First-principles data

Compound & Space group & Theory & Result \\
\hline
KSr2LaTe4 & P2/m & r²SCAN+rVV10 & m*$_h$,b 0.69 m_0; hole mass m$_h$ at 8 degrees from [101] 0.74 m_0; hole mass m$_h$ at 7 degrees from [10$\bar{1}$] 1.2 m_0 \\
AgCrTe2 & R3m & r²SCAN+rVV10 & effective mass of holes in the a–b plane 0.43 m_0; c-axis hole effective mass 0.92 m_0 \\
Cs$_8$CmO$_6$ & P$\bar{1}$ & r²SCAN+rVV10 & hole effective mass at 19° from the normal to the ac plane 17 m_0; hole mass m$_h$ at 27 degrees from [101] 41 m_0 \\
K$_4$NpO$_2$(SO$_4$)$_2$Cl & P2/c & r²SCAN & m*$_h$,b 32 m_0 \\
NbSe2Br2 & C2/m & r²SCAN+rVV10 & hole effective mass at 33° from the c* axis 0.93 m_0; m*$_h$,b 4.1 m_0; valence-band hole effective mass at an angle of 33° to a 5.5 m_0 \\
K3Mg2CdF9 & P-3m1 & r²SCAN & effective mass of holes in the a–b plane 5.8 m_0; c-axis hole effective mass 25 m_0 \\
LiAlOS & Pmc2$_1$ & r²SCAN & c-axis hole effective mass 0.85 m_0; hole eff. mass (a direction) 1.3 m_0; m*$_h$,b 1.8 m_0 \\
AcCrO$_4$Br & C2/m & r²SCAN & c-axis hole effective mass 0.46 m_0 \\
triclinic C10H10AgN3O5 & P-1 & r²SCAN+rVV10 & effective hole mass along a direction 11 degrees from the crystallographic b axis 3.5 m_0; hole effective mass at 12 degrees from the direction perpendicular to the bc plane 14 m_0; hole effective mass at 10° from the c* axis 39 m_0 \\
Mn3TeO8 & Cmc21 & r²SCAN+U & m*$_h$,b 3.1 m_0; hole eff. mass (a direction) 7.5 m_0; c-axis hole effective mass 16 m_0 \\
Na2ThNpN4 & P2/m & r²SCAN & hole effective mass m$_h$* at 15° from [001] 0.78 m_0; m*$_h$,b 2.2 m_0; hole effective mass at 15 degrees from the direction perpendicular to the bc plane 8.6 m_0 \\
bismuth magnesium titanate & P2$_1$/c & r²SCAN & effective mass of holes along c* 0.97 m_0; hole eff. mass (a direction) 2.0 m_0; m*$_h$,b 2.2 m_0 \\
Rb2PrSmSe4 & P2/m & r²SCAN+rVV10 & hole eff. mass (a direction) 0.54 m_0; m*$_h$,b 0.55 m_0; effective mass of holes along c* 3.0 m_0 \\
C$_8$H$_6$N$_2$O$_3$ & P2$_1$/c & r²SCAN+rVV10 & m*$_h$,b 4.3 m_0; valence-band hole effective mass at an angle of 2° to a 34 m_0 \\
Cs$_2$MnSiSe$_4$ & Fddd & r²SCAN+rVV10 & hole eff. mass (a direction) 5.3 m_0; m*$_h$,b 13 m_0; c-axis hole effective mass 21 m_0 \\
RbK5As2 & P3m1 & r²SCAN+rVV10 & effective mass of holes in the a–b plane 4.3 m_0; c-axis hole effective mass 4.1 m_0 \\